reactant complex of the gas-phase abstraction Nb((CH3)3CN)(N(CH3)2)3 + H → Nb(CH3C(CH2)(CH3)N)(N(CH3)2)3 + H2, 2S+1 = 2
functional: PW6B95-D3(BJ)//ωB97X-D3(BJ)
remark: not checked against measurements
H(298 K) − ΣH(free reactants, 298 K): -42.9 kJ mol⁻¹

a free-standing (011) film of 8 cation layers cut from polar orthorhombic (Pca21) Hf0.5Zr0.5O2, polar axis c, Hf and Zr in alternate planes, 1×2 cell, with 1 × (OH⁻ added on the positive face and H⁺ added on the negative face) per 75 Å² cell
functional: r²SCAN on r²SCAN+rVV10 geometries
remark: not checked against measurements; includes the effect of the field from its faces' net charge; rough, as the bare film leaves this phase
total-energy change per pair of compensating surface charges, relative to the bare film, with H2O consumed (negative if favored): 0.414 eV

Si0.5Ge0.5(100)(2×1) with two F per dimer (one on each atom), etch step F2(g) → F (on a further Si) + F (on the site's own Si and its neighbour Ge), with the surface's Si-Ge parted (the first reaction of F2 near the Si-Si back bond of (*Ge)(*GeF)(*Si)SiF), at a site with one Si that starts bonded to F at 1.59, Si at 2.35, Ge at 2.39 and Ge at 2.47 Å, 1.22 nm² cell
functional: RPBE//r²SCAN+rVV10
remark: not checked against measurements; one random arrangement of the alloy
binding energy of the reactant to the surface (negative if bound): 0.26 eV
relative energy of the product (separated reactants = 0): -5.89 eV

pristine C54 TiSi2(001), surface Si atom (bonded to Si and 4 Ti, and to Si of the adsorbate; 0.2 Å above the adsorbate-free surface's top heavy atom) beside reacted SiMe3Cl (split into C3H9Si (on Si and Ti) and Cl (on Ti)), adsorbed at a surface density of 0.64 × 10¹⁴ per cm²
functional: RPBE ΔSCF on r²SCAN+rVV10 geometries
remark: its lab check passed, but had no case like this; the thin slab distorts; the surface is metastable, as it has a lower form; other products may be lower
Si 2p3/2 BE (vs. EF, one-point calibration to experiment): 99.25 eV
ΔBE(Si 2p3/2) vs. the substrate peak: 0.17 eV